DFT results

According to PBE, the (010) surface of TiPdSi2 (titanium palladium silicide) [P21/m, monoclinic] (3.5 Å thin film) has an average DOS within approximately ±0.2 eV of the Fermi level of 0.756 states/eV per atom.